At the r2SCAN meta-GGA level, ScPtBi (F-43m) shows a longitudinal wave speed c$_L$ in a polycrystal of 3.977 km/s, a v$_t$ (polycrystal) of 2.085 km/s and a Debye temperature from elastic wave velocities of 244.8 K.
At the rSCAN level, Ba$_2$AuP (barium gold phosphide) (R3m, no. 160) (remark: doubtful: it includes the strain energy of another functional's geometry) shows an enthalpy of formation of -1.00 eV atom⁻¹.
At the DFT-LDA level, TaV2S5Se (P3m1) shows a magnetization M of 0.03 μ_B/atom.
At the PET-OMAD-S+D3(BJ) (machine-learned potential) level, YGa4N5 (I4/m) shows a volume per atom of 10.3 Å3/atom.
At the r2SCAN meta-GGA level, Hf$_2$Pt$_2$AlSb (hafnium platinum aluminum antimonide) (I$\bar{4}$2d, no. 122) shows a volume per atom of 20.5 Å3/atom.
At the r2SCAN meta-GGA level, TiZrGe (titanium zirconium germanide) (Ima2, no. 46) (in the unit cell of TiNbGe) shows a DOS near E$_F$ (about ±0.2 eV) of 0.469 states/eV per atom, an isotropically averaged Drude plasma energy of 3.449 eV and a direction-averaged ρλ of 19.06 10⁻¹⁶ Ω m².
At the DD-RSH-CAM level, Cd2Zn3O5 (Cm) (+1.2% uniaxial strain along [100]) shows a calculated minimum direct energy gap of 2.447 eV. Measurements on Cd0.4Zn0.6O (alloy, wurtzite, P63mc) find an optical gap of 2.95 eV (direct, electrodeposited polycrystalline film, optical transmission).
According to r2SCAN meta-GGA, PbTi$_2$SnO$_6$ (lead titanium tin oxide) (Amm2, no. 38) has a hole effective mass m$_h$* harmonically averaged over directions of 0.621 m_0.